- WN (Pm-3m), interstitial Sc: r2SCAN Bader charge of Sc 1.73 e, magnetic moment of Sc 0 μB, relaxation volume 9.5 Å³, shortest Sc-N distance 2.10 Å
- TiSi (Pnma), vacancy-mediated Sc diffusion, on Ti's site, paired with a vacancy of Ti, axes b < c < a: r2SCAN Bader charge of Sc (at the transition state) 1.40 e, magnetic moment of Sc (at the transition state) 0 μB, relaxation volume (at the transition state) 10.1 Å³, shortest Sc-Si distance (at the transition state) 2.58 Å, shortest Sc-Ti distance (at the transition state) 3.08 Å